Simulation summary

compound  symmetry  functional  mean atomic volume [Å³ per atom]
Nb$_{3}$Fe$_{8}$Rh  P3m1, No. 156  DFT-r2SCAN  13.3
TaNi9Al2  P4/mmm  DFT-r2SCAN  11.3
Sr$_{3}$N$_{2}$  Ia$\bar{3}$, No. 206  DFT-r2SCAN  23.0
Mg$_{4}$Ag$_{3}$Au  R$\bar{3}$m, No. 166  DFT-r2SCAN  17.8